Calculated properties

## Ba₂Ag₄InPb₃ (P4̄m2)
vdW-DF-cx results
computed E_g: 0.00 eV